Calculations on K2NaInI4 [P2/m] with DFT-LDA yield a formation energy per atom of -1.47 eV per atom. Calculations on AgAuCuTaTe4 [P222] with HSE06 hybrid DFT yield a formation energy per atom of -0.36 eV per atom.